According to GGA-PBEsol, metallic silver (Cmcm) (remark: doubtful) has an E − E_fcc of 115.4 meV/atom.
According to r²SCAN, body-centered cubic nickel (remark: doubtful: it includes the strain energy of another functional's geometry) has an E − E_fcc of 120.4 meV/atom.